First-principles data

r2SCAN+rVV10 run on monoclinic C₁₂H₁₄Cl₂O₄ in No. 15 finished: CBM effective mass = 11.00 m0
r²SCAN run on orthorhombic GaNb₃N in No. 63 (remark: metallic, and in good metals electrons carry most of the heat) finished: B/G = 2.17, longitudinal sound velocity = 6.54 km/s, shear wave velocity = 3.49 km/s, Debye velocity = 3.90 km/s, Debye characteristic temperature = 476 K, κL,min = 1.3 W/(m K)